DFT results

Task: estimate the r2SCAN result for La3PtIn (C2/m).
Answer: heat of formation -0.76 eV per atom

Task: estimate the r2SCAN result for Mn1 Nb1 (Pm3̄m, No. 221).
Answer: heat of formation 0.02 eV per atom

Task: estimate the r²SCAN+rVV10 result for In1 Pb1 Se2 (Cm, No. 8).
Answer: heat of formation -0.61 eV per atom

Task: estimate the r²SCAN+rVV10 result for Li2 Np1 Sc1 Te4 (P2/m, No. 10).
Answer: heat of formation -1.32 eV per atom

Q: What does r2SCAN give for Al8 Pd4 Sr1 (I4/mmm, No. 139)?
A: The heat of formation is -0.67 eV per atom.

Task: estimate the r²SCAN+rVV10 result for As1 Ra1 Rb1 S4 (P2₁/m, No. 11).
Answer: heat of formation -1.22 eV per atom

Q: What does r2SCAN give for NbFe4Co (F-43m)?
A: The heat of formation is 0.06 eV per atom.

Q: What does r2SCAN give for Au1 Mn3 Pt12 (P4/mmm, No. 123)?
A: The heat of formation is -0.38 eV per atom.

Q: What does r²SCAN+U give for Cl9 Cs3 Na2 Np1 (P3̄m1, No. 164)?
A: The heat of formation is -2.20 eV per atom.

Task: estimate the r2SCAN result for Ga1 Os1 Th1 Y1 (Amm2, No. 38).
Answer: heat of formation -0.55 eV per atom

Task: estimate the r²SCAN+rVV10 result for K2Pa2S5 (Cmce).
Answer: heat of formation -1.85 eV per atom

Task: estimate the r2SCAN result for Mn2 Pt5 Si1 (Pbam, No. 55).
Answer: heat of formation -0.67 eV per atom

Task: estimate the r2SCAN result for Al1 Ru1 U1 (P6̄2m, No. 189).
Answer: heat of formation -0.47 eV per atom

Task: estimate the r²SCAN+rVV10 result for C₄H₆N₈O₄ (Fdd2, No. 43).
Answer: heat of formation -0.15 eV per atom

Q: What does r2SCAN give for La5 Te1 Zn2 (I4/mcm, No. 140)?
A: The heat of formation is -0.60 eV per atom.

Task: estimate the r2SCAN result for Ag1 Bi2 O6 Ta1 (P2₁/c, No. 14).
Answer: heat of formation -1.76 eV per atom

Q: What does r²SCAN+rVV10 give for Ba1 I4 K2 (C2/m, No. 12)?
A: The heat of formation is -1.79 eV per atom.

Task: estimate the r²SCAN+U result for Ge1 Ni2 O6 Pb1 (R3, No. 146).
Answer: heat of formation -1.36 eV per atom

Q: What does r2SCAN give for As3 P1 (Cmcm, No. 63)?
A: The heat of formation is 0.08 eV per atom.

Q: What does r2SCAN give for B1 Fe1 Ni1 (Pnma, No. 62)?
A: The heat of formation is -0.26 eV per atom.

Task: estimate the r²SCAN+rVV10 result for C₁₂H₁₁N₃O₂ (P1̄, No. 2).
Answer: heat of formation -0.07 eV per atom

Q: What does r²SCAN+rVV10 give for C₅H₂F₄N₂ (P2₁/c, No. 14)?
A: The heat of formation is -0.68 eV per atom.

Q: What does r²SCAN+rVV10 give for Br2 Se2 Zr1 (C2/m, No. 12)?
A: The heat of formation is -1.30 eV per atom.

Task: estimate the r2SCAN result for Ca5 Ga7 Rh12 (R3̄m, No. 166).
Answer: heat of formation -0.69 eV per atom

Q: What does r2SCAN give for Ca2 Pd6 Sb3 (P6̄2m, No. 189)?
A: The heat of formation is -0.68 eV per atom.

Task: estimate the r²SCAN+U result for Ba2 Cs2 O6 Pu1 (C2/m, No. 12).
Answer: heat of formation -2.57 eV per atom

Task: estimate the r2SCAN result for Co3 Sb4 U3 (I4̄3d, No. 220).
Answer: heat of formation -0.48 eV per atom

Q: What does r2SCAN give for Eu1 F6 Ga1 (Fm3̄m, No. 225)?
A: The heat of formation is -3.39 eV per atom.

Q: What does r2SCAN give for Rh5 Sc4 Ti1 (P4/mmm, No. 123)?
A: The heat of formation is -1.01 eV per atom.

Q: What does r2SCAN give for Mn5 Si2 V1 (R3̄m, No. 166)?
A: The heat of formation is -0.32 eV per atom.

Task: estimate the r2SCAN result for Ba3 P4 Pd4 (Pmmm, No. 47).
Answer: heat of formation -0.99 eV per atom

Q: What does r²SCAN+U give for ZnCr2TiO6 (R3)?
A: The heat of formation is -2.50 eV per atom.